## layered hexagonal (held flat) GaN with Cr on 16.7% of the cation sites, stress-free, one quasi-random Ga40Cr8N48 cell
r²SCAN results
remark: the same calculation in HSE06 missed its lab check
theoretical electronic band gap (counting any defect levels): 0.50 eV

## adsorbate-free Si0.5Ge0.5(100)-p(2×2) (buckled dimers), etch step CH2F2(g) → CH2F (on 1 Ge) + F (on 1 Si) (CH2F2 breaking its C-F bond), cell area 1.22 nm²
r2SCAN+rVV10 results
remark: not checked against measurements; one random arrangement of the alloy
binding energy of the reactant to the surface (negative if bound): -0.29 eV
relative energy of the product (separated reactants = 0): -2.53 eV